crystal	system	method	remark	result
amorphous Si3N4 film surface with NH2 and NH site densities of 4.3 and 4.3 nm⁻², respectively	MoOF4 adsorbed on a full inhibitor layer of acetylacetone (enol) (bound by Hacac + NH2* → C5H7O2* + NH3; 3.4 per nm²), A = 1.16 nm² per cell	transition-state theory on r2SCAN+rVV10	not checked against measurements; one patch of a glass that a learned potential made; the slab has a lower form; with estimated vibrations	E_a(molecular desorption, 400 °C) in the Arrhenius rate law 1.21 eV; log10 of the frequency factor for molecular desorption in s⁻¹ at 400 °C 15.9; log10 of the molecular desorption rate constant in s⁻¹ at 250 °C 4.2; log10 of the molecular desorption rate constant in s⁻¹ at 400 °C 6.8; log10 of the molecular desorption rate constant in s⁻¹ at 550 °C 8.5
dried non-crystalline SiO2 featuring exposed, strained Si sites and free OH groups at an areal density of 1.4 nm⁻²	SiH3Cl adsorbed, A = 1.45 nm² per cell	transition-state theory on rev-vdW-DF2//r2SCAN+rVV10	not checked against measurements; one patch of a glass that a learned potential made; the slab has a lower form	E_a(molecular desorption, 250 °C) in the Arrhenius rate law 0.31 eV; log10 of the molecular desorption rate constant in s⁻¹ at 150 °C 12.0; log10 of the molecular desorption rate constant in s⁻¹ at 250 °C 12.8
amorphous HfO2 with 6.7 OH per 100 Å² of surface	tetrakis(tert-butoxo)hafnium adsorbed on a full inhibitor layer of acetylacetone (enol) (bound by Hacac + OH* → C5H7O2* + H2O; 3.3 per nm²), A = 1.19 nm² per cell	transition-state theory on ωB97M-V//r2SCAN+rVV10	not checked against measurements; crowded by its periodic images; one patch of a glass that a learned potential made; with estimated vibrations	E_a(molecular desorption, 250 °C) in the Arrhenius rate law 1.08 eV; log10 of the molecular desorption rate constant in s⁻¹ at 150 °C 8.0; log10 of the molecular desorption rate constant in s⁻¹ at 250 °C 10.4; log10 of the molecular desorption rate constant in s⁻¹ at 350 °C 12.1
amorphous Al2O3 with 7.2 OH per 100 Å² of surface	bis(ethylcyclopentadienyl)ruthenium adsorbed on a full inhibitor layer of bis(dimethylamino)dimethylsilane (bound by SiMe2(NMe2)2 + H* → SiC4H12N* + C2H7N; 1.8 per nm²), less one molecule per cell,, A = 1.11 nm² per cell	transition-state theory on ωB97M-V//r2SCAN+rVV10	not checked against measurements; one patch of a glass that a learned potential made; the slab has a lower form; with estimated vibrations	E_a(molecular desorption, 250 °C) in the Arrhenius rate law 1.19 eV; log10 of the molecular desorption rate constant in s⁻¹ at 150 °C 4.0; log10 of the molecular desorption rate constant in s⁻¹ at 250 °C 6.7; log10 of the molecular desorption rate constant in s⁻¹ at 350 °C 8.6
bare (110) face of tungsten	(cyclopentadienyl)tris(dimethylamido)hafnium adsorbed on a full inhibitor layer of butanethiol (bound by BuSH → C4H9* + S* + ½ H2; 2.7 per nm²), A = 1.48 nm² per cell	transition-state theory on optB88-vdW//r2SCAN+rVV10	not checked against measurements; with estimated vibrations	E_a(molecular desorption, 250 °C) in the Arrhenius rate law 1.02 eV; log10 of the molecular desorption rate constant in s⁻¹ at 150 °C 6.9; log10 of the molecular desorption rate constant in s⁻¹ at 250 °C 9.3; log10 of the molecular desorption rate constant in s⁻¹ at 350 °C 10.8
pristine TiN(100)	methanethiol adsorbed, A = 1.16 nm² per cell	transition-state theory on optB88-vdW//r2SCAN+rVV10	not checked against measurements	E_a(molecular desorption, 250 °C) in the Arrhenius rate law 0.68 eV; log10 of the molecular desorption rate constant in s⁻¹ at 150 °C 8.0; log10 of the molecular desorption rate constant in s⁻¹ at 250 °C 9.6; log10 of the molecular desorption rate constant in s⁻¹ at 350 °C 10.6; log10 of the molecular desorption rate constant in s⁻¹ at 450 °C 11.3
bare (0001) face of ruthenium	bis(cyclopentadienyl)ruthenium adsorbed on a full inhibitor layer of (dimethylamino)trimethylsilane (bound by SiMe3(NMe2) → SiC5H14N* + ½ H2; 1.9 per nm²), less one molecule per cell,, A = 1.57 nm² per cell	transition-state theory on r2SCAN+rVV10	not checked against measurements; with estimated vibrations	E_a(molecular desorption, 250 °C) in the Arrhenius rate law 1.13 eV; log10 of the frequency factor for molecular desorption in s⁻¹ at 250 °C 17.3; log10 of the molecular desorption rate constant in s⁻¹ at 150 °C 3.9; log10 of the molecular desorption rate constant in s⁻¹ at 250 °C 6.5; log10 of the molecular desorption rate constant in s⁻¹ at 350 °C 8.2
bare (110) face of molybdenum	MoO2Br2 adsorbed on a full inhibitor layer of acetic acid (bound by AcOH → C2H3O* + O* + ½ H2; 3.9 per nm²), A = 1.54 nm² per cell	transition-state theory on optB88-vdW//r2SCAN+rVV10	not checked against measurements; with estimated vibrations	E_a(molecular desorption, 400 °C) in the Arrhenius rate law 1.79 eV; log10 of the molecular desorption rate constant in s⁻¹ at 250 °C 0.9; log10 of the molecular desorption rate constant in s⁻¹ at 400 °C 4.8; log10 of the molecular desorption rate constant in s⁻¹ at 550 °C 7.2